First-principles data

When CCHC adsorbed on O-precovered Ir(111) with 5.8 O atoms per nm² (surface cell area 1.03 nm²) is calculated with rev-vdW-DF2, the minimum adsorbate–surface C–Ir distance is 1.96 Å, the C–C bond length in the adsorbate is 1.46 Å and the intra-adsorbate C–H bond length is 1.09 Å.